At the LDA level, a neutral Zn vacancy (site 4 of 4) in Mg2Zn4S3Se3 (space group Cm) (24-atom cell, from the pure elements) (remark: doubtful: it includes the strain energy of another functional's geometry) shows an energy of formation of 3.7 eV.
At the TPSS level, a neutral Si-on-Ru antisite in LiTaRuSi (space group F-43m) (32-atom cell, from the pure elements) (remark: doubtful: it includes the strain energy of another functional's geometry) shows an energy of formation of 5.0 eV.
At the AM05 level, a neutral Se-on-Te antisite (SeTe) (site 2 of 3) in ordered FeTe1.5Se0.5 (space group Pm) (24-atom supercell, elemental reference states) (remark: doubtful: it includes the strain energy of another functional's geometry) shows an energy of formation of 0.0 eV.
According to LDA, a neutral H vacancy (VH) (site 3 of 3) in LiH3NI (space group P2_1) (24-atom supercell, elemental reference states) (remark: doubtful: it includes the strain energy of another functional's geometry) has an energy of formation of 3.1 eV.
At the LDA level, a neutral interstitial Cu atom (Cu(i)) in K2ZnTe2 (space group C2/c) (30-atom supercell, elemental reference states) (remark: doubtful: it includes the strain energy of another functional's geometry) shows an energy of formation of 2.0 eV.
At the PET-MAD-S 1.6 (machine-learned potential) level, a neutral In-on-Mg antisite (InMg) in Mg2In3 (space group R-3m) (35-atom supercell, In-rich conditions) (remark: doubtful: it relaxed to a cell whose proportions differ from the given one's by over 8%) shows an energy of formation of 0.0 eV.
At the r2SCAN level, a neutral Cu-on-Co antisite (CuCo) in CoCuAl6 (space group Pmmm) (32-atom supercell, elemental reference states) shows an energy of formation of 0.5 eV.
At the r2SCAN level, a neutral Si vacancy (VSi) in a sheet of YSiTe3 (40-atom supercell, elemental reference states) shows an energy of formation of 3.4 eV.
At the r2SCAN level, a neutral C vacancy (VC) (next to 2 Mo, 1 Nb and 3 Ti) in Ti4NbMo3C4 (space group R3m) (24-atom supercell, elemental reference states) shows an energy of formation of 2.1 eV.
At the vdW-DF2 level, a neutral La interstitial in CsLa2CuSe4 (space group Cmcm) (32-atom cell, from the pure elements) (remark: doubtful: it includes the strain energy of another functional's geometry) shows an energy of formation of 2.5 eV.
At the PBEsol level, a neutral O vacancy (next to 1 Bi, 1 In and 1 Ru) in RuIn2BiO8 (space group Cmmm) (24-atom cell, from the pure elements) (remark: doubtful) shows an energy of formation of 2.1 eV.
At the HSE06+D3(BJ) level, a neutral Se vacancy (VSe) (site 5 of 5) in ordered InTe0.125S0.25Se0.625 (space group P3m1) (48-atom supercell, elemental reference states) (remark: doubtful: it includes the strain energy of another functional's geometry) shows an energy of formation of 2.9 eV.
At the HSE06 level, a neutral Ga-on-Al antisite (GaAl) (site 1 of 3) in GaAlO3 (space group Cm) (30-atom supercell, elemental reference states) shows an energy of formation of 3.2 eV.
At the HSE06 level, a neutral Te vacancy (VTe) (site 1 of 3) in WMo2Te6 (space group P-6m2) (36-atom supercell, elemental reference states) (remark: doubtful: it includes the strain energy of another functional's geometry) shows an energy of formation of 3.1 eV.
According to PBEsol, a neutral Se-on-Te antisite in Sc2TeSe (space group P-6m2) (48-atom cell, from the pure elements) has an energy of formation of -0.8 eV.
According to r2SCAN+D3(BJ), a neutral Mg-on-Zn antisite (MgZn) (site 2 of 2) in ordered Mg0.2Hg0.4Zn0.4S (space group R3m) (30-atom supercell, elemental reference states) has an energy of formation of -1.5 eV.
According to rMS-RPBEl, a neutral interstitial H atom (H(i)) in WMn2Pt9 (space group P4/mmm) (24-atom supercell, elemental reference states) (remark: doubtful: it includes the strain energy of another functional's geometry) has an energy of formation of 0.6 eV.
According to HSE06, a neutral Cl vacancy (VCl) (next to 3 Mn) in MgMn2Cl6 (space group C2/m) (36-atom supercell, elemental reference states) (remark: not the ground state; doubtful: it includes the strain energy of another functional's geometry) has an energy of formation of 3.8 eV.
According to GAM, a neutral interstitial O atom (O(i)) in Zr8C3N2 (space group C2/m) (26-atom supercell, elemental reference states) (remark: doubtful: it includes the strain energy of another functional's geometry) has an energy of formation of -4.5 eV.
At the PET-MAD-S 1.6 (machine-learned potential) level, a neutral La vacancy (next to 3 Au, 2 Ir and 1 Pd) in La8Ir3PdAu4 (space group R-3m) (32-atom cell, from the pure elements) shows an energy of formation of 2.6 eV.
According to HSE06, a neutral Au vacancy (VAu) (site 2 of 3) in HfAu5 (space group C2/m) (36-atom supercell, Au-rich conditions) (remark: doubtful: it includes the strain energy of another functional's geometry) has an energy of formation of 1.0 eV.
According to r2SCAN, a neutral Al vacancy in Zr6FeAl2 (space group P-62m) (27-atom cell, from the pure elements) has an energy of formation of 2.8 eV.
At the MACE-MPA-0 (machine-learned potential) level, a neutral Nb-on-Bi antisite (NbBi) in Ba2BiNbO6 (space group I4/m) (40-atom supercell, elemental reference states) shows an energy of formation of -3.0 eV.
According to LDA, a neutral Cs vacancy (VCs) in CsSnSb (space group C2/m) (36-atom supercell, elemental reference states) (remark: doubtful: it includes the strain energy of another functional's geometry) has an energy of formation of 1.8 eV.